Computed values

SCAN gives RbNaS (space group P4/nmm) a theoretical direct gap Eg,dir of 2.990 eV. HSE12s gives Cs2TlMnCl6(110) (space group Fm-3m) (film 11.2 angstroms in thickness) a net spin moment of 0.40 μ_B/atom. PBEsol+DMFT gives RuCu4Ni4 (space group I4/mmm) a largest paramagnetic-state d-shell local moment at long times of 0.666 μ_B, a max. d-shell μ_inst of 1.588 μ_B and a quasiparticle mass enhancement factor m*/mb of 1.864. HSE06+SOC predicts that a neutral Cl_Co center in a sheet of CoCl3 (32-atom supercell) has an ionisation energy of 7.93 eV. DFT-PBEsol predicts that ScRu2P2 (space group I4/mmm) has a near-Fermi-level density of states (DOS, window half-width ≈ 0.2 eV) of 0.391 states/eV per atom, a VRH shear modulus G of 99.05 GPa, a polycrystalline Young's modulus (Hill) of 255.6 GPa, an elastic tensor component C11 of 353.1 GPa, an elastic tensor component C12 of 145.3 GPa and an elastic tensor component C13 of 122.2 GPa. PET-MAD-S 1.6 (machine-learned potential) gives Ti3GaC (space group C2/m) a VRH shear modulus G of 86.13 GPa, a polycrystalline Young's modulus (Hill) of 211.4 GPa, a Poisson's ratio νH in the Hill approximation of 0.228, a polycrystalline longitudinal elastic wave velocity vl of 6.810 km s⁻¹, a speed of sound (shear waves, polycrystal) of 4.045 km s⁻¹ and a Debye temperature from elastic constants of 550.5 K. DFT-PBEsol predicts that K2CaSn2S4 (space group C2/m) has a speed of sound (shear waves, polycrystal) of 1.932 km s⁻¹ and a Debye temperature from elastic constants of 205.9 K. MS-B86bl gives Ti2Te3 (space group C2/m) a near-Fermi-level density of states (DOS, window half-width ≈ 0.2 eV) of 0.701 states/eV per atom. HSEsol gives a neutral V_Cu center in CoCuSnBi (space group P3m1) (36-atom supercell) a near-Fermi-level density of states (DOS, window half-width ≈ 0.4 eV) of 0.453 states/eV per atom. DFT-HSE06 predicts that a neutral V_Zr center (11-fold site) in Zr3Ti4As4 (space group Immm) (33-atom simulation cell, with respect to the elemental phases) (remark: doubtful: it includes the strain energy of another functional's geometry) has an E_f of 2.87 eV. DFT-r2SCAN predicts that a neutral V_Ga center in La3In3Ga (space group P-1) (28-atom simulation cell, with respect to the elemental phases) has an E_f of 2.00 eV. DFT-PBEsol predicts that Fe9Ge(010) (space group C2/m) (film 6.0 angstroms in thickness) has a net spin moment of 2.16 μ_B/atom.